Computed values

## TiHf2SiO8 in I-4m2
LDA results
volume per atom: 11.1 Å^3/atom

## CdZn4S4Te in R3m, (11-20) surface, 8.0 Å film
PBE+D3(BJ) results
remark: doubtful: it includes the strain energy of another functional's geometry
surface energy γ: 0.51 J/m2

## Al3GaSb4 in Pm
LDA results
Θ_D (elastic): 284.3 K

## chalcopyrite SnBeAs2, neutral As-on-Sn antisite (As_Sn), 32-atom cell
r2SCAN results
mean outward relaxation of the nearest neighbours around the defect: -0.028 Å
maximum host-atom displacement: 0.052 Å

## HgCdTe2 in P3m1
Stillinger-Weber (force field) results
volume per atom: 33.8 Å^3/atom

## pyrite-type MgTe2
SevenNet-0 (machine-learned potential) results
heat of formation: -0.56 eV/atom

## Zn2HgS2Se in P3m1
PBE results
bulk elastic modulus: 56 GPa

## Nb in Im-3m, neutral Nb vacancy, 32-atom cell, from the pure elements
ADP (force field) results
E_form: 2.62 eV
experimental value: Nb (Im-3m): vacancy formation energy = 2.6 eV (monovacancy formation enthalpy, positron annihilation)

## CuNi3Zn4 in I4/mmm
LDA results
heat of formation: -0.27 eV/atom

## TaTiSi4 in F222, Si-site Ni (Ni_Si) (14-fold site), 1 in 24
SevenNet-l3i5 (machine-learned potential) results
energy of substitution: 0.27 eV

## WTi2N3 in C2/m
PBE results
volume per atom: 9.8 Å^3/atom

## Zr3CN2 in P-3m1
SevenNet-0 (machine-learned potential) results
Hill shear modulus: 114.3 GPa
Young's modulus (Voigt–Reuss–Hill average): 295.5 GPa
elastic constant C11: 381.8 GPa
elastic constant C12: 154.4 GPa
elastic constant C13: 170.5 GPa
elastic constant C33: 378.2 GPa